First-principles data

Calculations on Zr4Zn2In5 in P2/m with DFT (PBEsol) yield a bulk modulus of 101 GPa.